Computed values

Q: What does LAK on r2SCAN geometries give for an O atom (bonded to 1 Ga and 3 Zn at 1.87 to 2.21 Å) in amorphous Ga-Zn oxide (Ga:Zn = 1:2) (defect-free, quenched sample 3) (remark: such values missed their lab check; a learned potential made the glass)?
A: The electric quadrupole coupling constant C_Q of the O-17 nucleus is 5.31 MHz.